Calculated properties

Crystal  System  Method  Remark  Frequency of the highest harmonic H mode [cm⁻¹]  Q$_B$(H) [e]
an O vacancy holding one H in amorphous In-Ti oxide (In:Ti = 5:1)  charge -1, with H bonded to In at 1.86 Å, In at 2.14 Å, and 2.57 Å from the nearest O  DFT (r2SCAN)  a learned potential made the glass; this method's wavenumbers just missed their lab check  1357  -0.46
single H trapped at an O vacancy in amorphous In–Sb–O with an In:Sb cation ratio of 5:1  q = +1, d(H–Sb) = 1.79 Å, d(H–In) = 2.17 Å, d$_{min}$(H···O) = 2.43 Å  DFT (r2SCAN)  a learned potential made the glass; this method's wavenumbers just missed their lab check  1536  -0.40